Computed values

| Crystal | Case | Method | Remark | s-projected atomic spin population (PAW sphere) [electrons] | Atomic p spin population (PAW sphere) [electrons] |
|---|---|---|---|---|---|
| amorphous InGaZnO4 of low density (5.53 g/cm³) | O atom (neighbours Zn at 1.96 Å (which has 4 O), Zn at 2.05 Å (4 O), In at 2.19 Å (6 O), In at 2.51 Å (5 O); 3.38 Å from the defect) at an O vacancy (charge +1; the missing O was bonded to 3 In; nearest metals In at 1.9 Å, In at 2.0 Å, In at 2.6 Å, Ga at 2.9 Å and In at 3.1 Å) | DFT-r2SCAN | a learned potential made the glass; this form is never the stable one in HSE06 | 0.007 | 0.074 |